{"compound": "BeCdGe2P4", "space_group": "I-4", "method": "AMSET without the carriers' screening of phonons (r2SCAN's bands fitted to HSE06's, with spin-orbit coupling)", "mobility with 10¹⁹ electrons per cm³ at 600 K by AMSET [cm²/(V s)]": 98}
{"compound": "ordered AgGaSe1.5S0.5", "space_group": "C2", "method": "AMSET without the carriers' screening of phonons (r2SCAN's bands fitted to HSE06's, with spin-orbit coupling)", "mobility with 10¹⁹ electrons per cm³ at 600 K by AMSET [cm²/(V s)]": 113}